1. gaseous InH2Cl, name: chlorodihydridoindium: ωB97M-V without VV10//ωB97X-D3(BJ) (remark: not checked against measurements) static electronic polarizability (αxx + αyy + αzz)/3 7.69 Å³
2. gaseous SiCl(NMe2)3, name: chlorotris(dimethylamino)silane: ωB97M-V without VV10//ωB97X-D3(BJ) (remark: not checked against measurements) static electronic polarizability (αxx + αyy + αzz)/3 20.6 Å³
3. gaseous GeH2(NH2)2, name: diaminogermane: ωB97M-V without VV10//ωB97X-D3(BJ) (remark: not checked against measurements) static electronic polarizability (αxx + αyy + αzz)/3 7.60 Å³
4. gaseous Rh(EtCp)(C2H4)2, name: (ethylcyclopentadienyl)bis(ethylene)rhodium: ωB97M-V without VV10//ωB97X-D3(BJ) (remark: not checked against measurements) static electronic polarizability (αxx + αyy + αzz)/3 23.7 Å³
5. gaseous In(NHMe)3, name: tris(methylamido)indium: ωB97M-V without VV10//ωB97X-D3(BJ) (remark: not checked against measurements) static electronic polarizability (αxx + αyy + αzz)/3 15.2 Å³
6. gaseous GeCl3(NiPr2), name: trichloro(diisopropylamino)germane: ωB97M-V without VV10//ωB97X-D3(BJ) (remark: not checked against measurements) static electronic polarizability (αxx + αyy + αzz)/3 22.4 Å³
7. gaseous B(SH)3, name: tris(sulfanyl)borane: ωB97M-V without VV10//ωB97X-D3(BJ) (remark: not checked against measurements) static electronic polarizability (αxx + αyy + αzz)/3 11.7 Å³
8. gaseous BEt2Cl, name: chlorodiethylborane: ωB97M-V without VV10//ωB97X-D3(BJ) (remark: not checked against measurements) static electronic polarizability (αxx + αyy + αzz)/3 11.7 Å³
9. gaseous MgF2, name: magnesium difluoride: ωB97M-V without VV10//ωB97X-D3(BJ) (remark: not checked against measurements) static electronic polarizability (αxx + αyy + αzz)/3 2.64 Å³
10. gaseous SnH2(PMe3), name: dihydrido(trimethylphosphine)tin: ωB97M-V without VV10//ωB97X-D3(BJ) (remark: not checked against measurements) static electronic polarizability (αxx + αyy + αzz)/3 18.0 Å³
11. gaseous Hf(NH2)(NMe2), name: amido(dimethylamido)hafnium: ωB97M-V without VV10//ωB97X-D3(BJ) (remark: not checked against measurements) static electronic polarizability (αxx + αyy + αzz)/3 18.5 Å³
12. gaseous GeCl4(NHMe2), name: tetrachloro(dimethylamine)germanium: ωB97M-V without VV10//ωB97X-D3(BJ) (remark: not checked against measurements) static electronic polarizability (αxx + αyy + αzz)/3 18.0 Å³
13. gaseous HfCl2I, name: dichloroiodohafnium: ωB97M-V without VV10//ωB97X-D3(BJ) (remark: not checked against measurements) static electronic polarizability (αxx + αyy + αzz)/3 15.6 Å³
14. gaseous InCl(OMe), name: chloro(methoxo)indium: ωB97M-V without VV10//ωB97X-D3(BJ) (remark: not checked against measurements) static electronic polarizability (αxx + αyy + αzz)/3 11.5 Å³
15. gaseous Ga(EtCp)Me2, name: (ethylcyclopentadienyl)dimethylgallium: ωB97M-V without VV10//ωB97X-D3(BJ) (remark: not checked against measurements) static electronic polarizability (αxx + αyy + αzz)/3 20.1 Å³
16. gaseous Te2, name: ditellurium: ωB97M-V without VV10//ωB97X-D3(BJ) (remark: not checked against measurements) static electronic polarizability (αxx + αyy + αzz)/3 12.9 Å³